We ran r²SCAN on interstitial bromine diffusion in titanium monosilicide [Pnma, orthorhombic] (ground state Br on a Si site with the Si kicked out, highest saddle point for migration along [010], Br coordinated by 2 Si and 4 Ti, host Ti displaced from lattice sites) and found that its shortest bromine-silicon distance is 2.19 Å, its shortest bromine-titanium distance is 2.25 Å, its off-centre distance of bromine from the closest ideal titanium site (vacated) is 1.49 Å and its jump length of Br is 2.55 Å.